Computed values

amorphous-phase InGaZnO4, O atom (bonded to 2 In, 1 Ga and 1 Zn; 3.07 Å from the defect) at an O vacancy holding one H (charge +1; as H on metal; the missing O was bonded to 1 Ga and 3 Zn; nearest metals Zn at 1.8 Å, Zn at 1.9 Å, Zn at 2.6 Å, Ga at 3.0 Å and In at 3.4 Å) by DFT (r2SCAN) (remark: such values missed their lab check; a learned potential made the glass) -> oxygen-17 quadrupolar coupling C_Q -1.38 MHz, asymmetry parameter of the nuclear quadrupole interaction 0.52